DFT results

Ba$_3$YZn$_4$ in P4/mmm, #123 by SevenNet-0 (machine-learned potential) → shear modulus (Hill average) 11.57 GPa, Young's modulus (Hill average) 30.07 GPa, elastic constant C11 39.70 GPa, elastic constant C12 19.10 GPa, elastic constant C13 16.78 GPa, elastic constant C33 39.97 GPa